We ran r2SCAN on KLaPdO3 (Immm) and found that its density is 5.56 g/cm³, its energy above competing phases is 88 meV/atom and its cohesive energy is 4.99 eV/atom.